Q: What does PET-OMat-S (machine-learned potential) give for HfSnS$_{4}$ [P2$_{1}$/c, #14] (remark: without LO-TO splitting)?
A: The maximum zone-center phonon frequency (no LO-TO splitting) is 374 cm-1.

Task: estimate the PBE result for Tl$_{3}$Ge [P6$_{3}$/mmc, #194] (at the lattice parameters of Tl$_{3}$Pb) (remark: doubtful).
Answer: DOS within ~0.2 eV of E$_{F}$ 0.610 states/eV per atom

Q: What does PBEsol give for ordered SrI$_{0.25}$Br$_{1.75}$ [Cm, #8] (remark: doubtful)?
A: The hole conductivity effective mass (directional harmonic mean) is 1.992 m_0.

Task: estimate the PBEsol result for a two-dimensional (2D) nanosheet of MoReSe$_{4}$.
Answer: WF 4.34 eV